Calculated properties

- substitutional Mg impurity at a lattice site 4.5 Å beneath the (0001) surface of Ti: r2SCAN+rVV10 on rescaled rev-vdW-DF2 geometries (remark: the same calculation in rev-vdW-DF2 missed its lab check on pure metals; magnetic, but relaxed without spin) substitution energy (Mg taken from solid Mg, Ti returned to solid Ti) 0.46 eV
- TiTaN2 in I41/amd, #141, vacancy-mediated copper diffusion on the nitrogen sublattice, an ordered alloy: optB86b-vdW on r2SCAN geometries (remark: the same calculation in r2SCAN missed its lab check) activation energy of diffusion at a fixed vacancy concentration 2.08 eV
- the reaction RuO2* → RuO* + O* on Ru(10-15): RPBE//rev-vdW-DF2 (remark: this method puts whole depositions too far uphill) reaction energy (each species adsorbed separately) -0.62 eV
- CsCl-type NiAl, In_Al defect: GGA-PBEsol (remark: not checked against measurements) relaxation volume 6.9 Å³, slope of the formation energy with tensile biaxial strain in the (001) plane -52 meV/%, slope of the formation energy with tensile strain under uniaxial stress along [100] -16 meV/%
- HF_ads → F_ads + H_ads on the (111) surface of iridium: harmonic transition-state theory on optB88-vdW//rev-vdW-DF2 (remark: the same calculation in rev-vdW-DF2 missed its lab check on barriers) log10 of the forward rate constant in s⁻¹ (200 °C) 6.7, log10 of the forward rate constant in s⁻¹ (300 °C) 7.5, log10 of the forward rate constant in s⁻¹ (400 °C) 8.0, log10 of the backward rate constant in s⁻¹ (300 °C, per site at unit coverages) 7.8, log10 of the reaction probability per collision from the gas (300 °C) -4.4
- amorphous SiO2 with 4.1×10¹⁴ OH/cm², HfCl4 adsorbed on a full inhibitor layer of 1,3-dimethylimidazol-2-ylidene (bound by IMe + H* → C5H9N2*; 0.7 per nm²), 1.45 nm² cell: ωB97M-V//r2SCAN+rVV10 (remark: not checked against measurements; includes a rearrangement of the surface; one patch of a glass that a learned potential made; the slab has a lower form) molecular adsorption energy (negative if bound) -2.52 eV
- SiBrCl3* decomposition to SiCl3* + Br* on the Si termination of C49-TiSi2(021) in the a < c < b cell setting: optB88-vdW//rev-vdW-DF2 (remark: the same calculation in rev-vdW-DF2 missed its lab check; the saddle is mainly another motion than the bond's breaking) activation barrier from the adsorbed reactant 0.54 eV, energy of the transition state relative to the gas-phase reactant 0.04 eV
- C dangling bond back-bonded to three Si atoms near the interface of SiO2 on the polar faces of 4H-SiC (model 4), 0.9 Å into the 4H-SiC from interface 2, the C face, (000-1), of 4H-SiC against SiO2: HSE (remark: one site in one model) net spin moment (charge state -1) 0.00 μB, length of the C atom's shortest bond, to Si (charge state -1) 1.8 Å, intrinsic atomic orbital (IAO) charge of the C atom (charge state -1) -1.20 e